Calculated properties

DFT-r2SCAN gives CaHfSiO5(100) (No. 15) (O termination above O and CaHfSiO) an E_surf of 0.93 J/m².
DFT-r2SCAN gives orthorhombic Cr2B(111) (Cr termination above 2 Cr) an E_surf of 3.33 J/m².
DFT-r2SCAN predicts that the (001) surface of In2O3 (Pbca) (ending in O over In and O) has an E_surf of 1.29 J/m².
DFT-r2SCAN gives the (10-10) surface of SrLaZn2Si2 (P-3m1) (ending in ZnSi over SrLa) an E_surf of 1.54 J/m².
DFT-r2SCAN predicts that Sb3O7F(110) (No. 65) (a half-occupied layer of F termination above O) has an E_surf of 0.68 J/m².
DFT-r2SCAN gives the (113) surface of Sc2CoAl8 (P4/mmm) (ending in 2 Al over ScAl) an E_surf of 1.56 J/m².
r2SCAN+U gives AlVW2O8(111) (No. 13) (2 O termination above 2 O and 2 O) an E_surf of 1.16 J/m².
r2SCAN+rVV10 gives the (100) surface of Sr8N4S (F-43m) (ending in 2 Sr over 2 N) an E_surf of 0.53 J/m².